Simulation summary

formula; symmetry; case; theory; remark; calculated E_gap [eV]
tetragonal lead titanate; P4mm; +1% biaxial strain in the (001) plane; PBE0; -; 3.57
L12 TaCo3; Pm-3m; +1.5% biaxial strain in the (110) plane; r2SCAN+rVV10; -; 0.00
RbInS2; I-42d; at 1.5 GPa; HSE06@PBE; -; 2.84
Cd2SeTe; R3m; -1% biaxial strain in the (0001) plane; GGA-PBE; doubtful: the gap is so narrow that the bands may be crossed or inverted; 0.14